DFT results

Compound & Space group & Theory & Result \\
\hline
Ag1 Br6 K1 Np1 & No. 163 & r2SCAN+U & saturation magnetisation μ_0M_s 0.11 T \\
Ni4 Pd4 Rh1 & No. 139 & r²SCAN & saturation magnetisation μ_0M_s 0.59 T; spin polarization at the Fermi level -73 % \\
Cs1 F6 Np1 Rb2 & No. 12 & r2SCAN+U & saturation magnetisation μ_0M_s 0.19 T \\
Ce1 Na2 Np2 S6 & No. 12 & r2SCAN+rVV10 & saturation magnetisation μ_0M_s 0.33 T \\
B2 Eu3 Ni13 & No. 191 & r²SCAN & saturation magnetisation μ_0M_s 0.85 T; spin polarization at the Fermi level 74 % \\
Cr1 Ir2 Rh1 & No. 38 & r²SCAN & saturation magnetisation μ_0M_s 0.12 T; spin polarization at the Fermi level 27 % \\
Fe2 Ni3 Pd3 & No. 47 & r²SCAN & saturation magnetisation μ_0M_s 1.15 T; spin polarization at the Fermi level -54 % \\
F7 Fr3 Np1 & No. 8 & r2SCAN+U & saturation magnetisation μ_0M_s 0.12 T \\
Rb2PuO2Br4 & C2/m & r2SCAN+U & saturation magnetisation μ_0M_s 0.082 T \\
La3 Pt2 & No. 166 & r2SCAN+rVV10 & saturation magnetisation μ_0M_s 0.022 T; spin polarization at the Fermi level 10 % \\
As2 Co1 Mn2 Rh1 & No. 6 & r²SCAN & saturation magnetisation μ_0M_s 0.92 T; spin polarization at the Fermi level -17 % \\
Ba4 F10 Na1 & No. 12 & r²SCAN & saturation magnetisation μ_0M_s 0.042 T \\
Sr6MgPd & Amm2 & r²SCAN & saturation magnetisation μ_0M_s 0.003 T; spin polarization at the Fermi level 0.0 % \\
alpha-CuMoO4 & - & r²SCAN & saturation magnetisation μ_0M_s 0.045 T \\
Mn4 O12 P3 & No. 9 & r2SCAN+U & saturation magnetisation μ_0M_s 0.73 T \\
LaCoRu & Imma & r²SCAN & saturation magnetisation μ_0M_s 0.42 T; spin polarization at the Fermi level -44 % \\
Ir4 Sc1 Zn1 Zr2 & No. 166 & r²SCAN & saturation magnetisation μ_0M_s 0.079 T; spin polarization at the Fermi level 64 % \\
Mn4SnSb3 & P-6m2 & r²SCAN & saturation magnetisation μ_0M_s 0.98 T; spin polarization at the Fermi level 12 % \\
Fe5CoPt2 & I4/mmm & r²SCAN & saturation magnetisation μ_0M_s 2.01 T; spin polarization at the Fermi level -55 % \\
Eu5V3O7S6 & Pmmn & r²SCAN & saturation magnetisation μ_0M_s 1.20 T; spin polarization at the Fermi level 100 % \\
Mo1 Na1 O5 Si1 & No. 15 & r2SCAN+U & saturation magnetisation μ_0M_s 0.12 T \\
Na3GaCr3O8 & R-3m & r2SCAN+U & saturation magnetisation μ_0M_s 0.58 T; spin polarization at the Fermi level 100 % \\
Cu1 N4 Na2 O12 & No. 14 & r2SCAN+U & saturation magnetisation μ_0M_s 0.048 T \\
Na3 Se6 Ti2 V1 & No. 12 & r²SCAN & saturation magnetisation μ_0M_s 0.18 T \\